Calculated properties

r²SCAN with HSE06 band edges gives strontium-site lithium (LiSr) in B6 O18 Sr7 Zr1 (R3̄, rhombohedral) (Wyckoff position 18f (0.04, 0.46, 0.32), at the chemical potential limit most favorable to the defect) (remark: further charges may be stable) a defect formation energy at the valence band maximum (q = 0) of 1.58 eV and a defect formation energy at the valence band maximum (q = -1) of 3.34 eV.
r²SCAN with HSE06 band edges gives magnesium-site lithium (LiMg) in wolframite-type MgWO₄ (under the most favorable growth conditions for the defect) (remark: further charges may be stable) a defect formation energy at the valence band maximum (q = +1) of 1.98 eV, a defect formation energy at the valence band maximum (q = 0) of 1.81 eV and a defect formation energy at the valence band maximum (q = -1) of 2.86 eV.
r²SCAN with HSE06 band edges predicts that interstitial phosphorus (Pᵢ) in Mg1 P2 Si1 (Pna2₁, orthorhombic) (under the most favorable growth conditions for the defect) (remark: further charges may be stable) has a defect formation energy at the valence band maximum (q = +3) of 0.48 eV, a defect formation energy at the valence band maximum (q = +2) of 0.89 eV, a defect formation energy at the valence band maximum (q = +1) of 1.38 eV, a defect formation energy at the valence band maximum (q = 0) of 2.40 eV and a defect formation energy at the valence band maximum (q = -1) of 3.62 eV.
r²SCAN with HSE06 band edges predicts that cadmium-site indium (InCd) in As4 Cd1 Mg1 Si2 (I4̄, tetragonal) (under the most favorable growth conditions for the defect) has a defect formation energy at the valence band maximum (q = +1) of -0.57 eV, a defect formation energy at the valence band maximum (q = 0) of 1.29 eV and a defect formation energy at the valence band maximum (q = -1) of 3.24 eV.